DFT results

ordered BaLaAgSe0.5S2.5 (Cm) by r²SCAN => volume 27.2 Å³ per atom
CaAgO2 (C2/m) by MACE-MPA-0 (machine-learned potential) (remark: doubtful) => volume 13.8 Å³ per atom